{"compound": "BaPd2Al", "space_group": "P63/mmc", "method": "PBEsol", "E_form [eV atom⁻¹]": -0.69}